formula & space group & functional & result \\
\hline
V3Zn2Al7 & P4/mmm & r2SCAN & heat of formation -0.28 eV per atom \\
ZrO2: monoclinic ZrO2 with 1 N, 1 Ti and 1 H added, and 1 Zr removed, in charge state −2, structure 86ade6 & - & PBEsol & energy change from the start -2.29 eV \\
complex of a 4-fold coordinated vacancy with neighboring Nb and Mg atoms in HfO2 for Δμ(O) = −1.8 eV & - & HSE06 & first-electron thermal trap depth below the CBM 2.30 eV; photoionization energy of the first trapped electron 3.37 eV; effective correlation energy U_eff 0.582 eV \\
Ru: the Ru(0001) surface with 3 C and 1 O added, structure 6d6e6b & - & PBEsol & energy change from the start 0.05 eV \\